DFT results

Q: What does rev-vdW-DF2 give for SiH3SiHSiH3* on ScSi(010) (Sc/Si termination, cell with c < a < b)?
A: The shortest adsorbate-to-substrate Si–Sc bond distance is 2.84 Å, the shortest adsorbate-to-substrate H–Sc bond distance is 2.12 Å, the longest Si-H bond length in the adsorbate is 1.54 Å and the longest silicon-silicon bond length in the adsorbate is 2.39 Å.